orthorhombic Ti$_4$TaNbP$_2$ (space group #38) | r2SCAN | average distance between Nb and its 15 nearest neighbours 3.004 Å